First-principles data

Formula & Symmetry & System & Method & Result \\
\hline
Ni₆AlTe₂ & I4mm, #107 & [001] axis strained uniaxially by +1.5% & DFT-r2SCAN & volume 14 Å³ per atom \\
MnAl & P4/mmm & - & DFT-PBEsol & net magnetic moment 1.1 μB per atom \\
CsVCl₆ & F-43m, #216 & - & PET-OMat-S (machine-learned potential) & longitudinal speed of sound in a polycrystal 1.663 km/s; transverse speed of sound in a polycrystal 0.746 km/s; elastic Debye temperature 76.00 K \\
C₁₈H₁₀Cl₂O₂Te₂ & P-1, #2 & - & r2SCAN+D3(BJ) & density 2.371 g/cm³; mean distance to the nearest neighbour 1.287 Å; lattice constant a 4.048 Å; lattice constant b 8.998 Å; lattice constant c 11.38 Å; mean distance from the Te site to its 2 nearest neighbours 2.093 Å \\
CoAu₂Ni₂ & I4mm, #107 & - & DFT-PBEsol & density of states within about 0.2 eV of the Fermi level 1.028 states/eV per atom; spin polarisation near the Fermi level -56.04 %; largest spin moment on one atom 1.800 μB \\
TiNi₂Al₅ & P2/m, #10 & - & DFT (LDA) & volume 14 Å³ per atom \\
W₂Nb₂C₃ & C2/m, #12 & - & DFT-PBEsol & volume 12 Å³ per atom \\
Fe₆ZrGe₄ & R-3m, #166 & 120° spin structure & DFT-PBEsol & mean distance to the nearest neighbour 2.448 Å \\